| Formula | Space group | Functional | Remark | Bulk elastic modulus [GPa] |
|---|---|---|---|---|
| trigonal VTa₄HfC₆ | P3̄m1 | GGA-PBEsol | - | 321 |
| Ga3PAs2 | Imm2 | PET-OMAD-S (machine-learned potential) | - | 69 |
| tetragonal Sc₄BiSb₃Te₄ | I4mm | PET-OMat-S (machine-learned potential) | - | 51 |
| tetragonal Ba₂SrSnO | P4/mmm | r²SCAN | - | 43 |
| hexagonal YZrIn | P6₃/mmc | PET-OMat-S (machine-learned potential) | - | 67 |
| tetragonal Zn₄Cu | I4/mmm | MACE-MPA-0 (machine-learned potential) | - | 76 |
| Mg2ZnC3N6 | C2/m | PET-OMat-S (machine-learned potential) | - | 93 |
| orthorhombic In₃TiAl₂Sb₆ | Pmm2 | SevenNet-0 (machine-learned potential) | - | 43 |
| trigonal TiTa₃Nb₂C₆ | P3m1 | GGA-PBEsol | - | 322 |
| orthorhombic BaAg₂HfSe₄ | I222 | GGA-PBEsol | - | 36 |
| triclinic NaZnCdAlSe₃S | P1 | GGA-PBEsol | - | 48 |
| trigonal Cd₅ZnS₂Te₄ | P3m1 | Stillinger-Weber (force field) | - | 49 |
| tetragonal La₂ZrInO | P4/mmm | GGA-PBEsol | - | 84 |
| cubic V₄SiTe₈ | F4̄3m | PET-OMat-S (machine-learned potential) | - | 37 |
| Sr2Mg3O5 | Immm | GGA-PBEsol | - | 111 |
| tetragonal Ag₃ZnIn₂ | P4/mmm | GGA-PBEsol | - | 84 |
| trigonal ScAl₂Si₂ | P3̄m1 | GGA-PBEsol | - | 86 |
| rhombohedral La₂YScO₆ | R3 | HSE | - | 133 |
| orthorhombic strontium zincate | Cmcm | rigid-ion Morse (force field) | doubtful: the cell is unstable against strain in DFT | 97 |
| tetragonal Nb₂IrZn | P4/mmm | GGA-PBEsol | - | 199 |
| SbTeSe | C2/m | GGA-PBEsol | - | 23 |
| TiPtCu2 | P4/mmm | GGA-PBEsol | - | 185 |
| tetragonal V₄MoC₄ | I4/m | HSE | - | 262 |
| RuPt | P4/mmm | GGA-PBEsol | - | 320 |